DFT results

Nb2 Pd1 Si2 [Immm], +1.5% uniaxial strain parallel to [100]; DFT-r2SCAN; lowest optical phonon frequency at Γ (imaginary shown as negative): 113.2 1/cm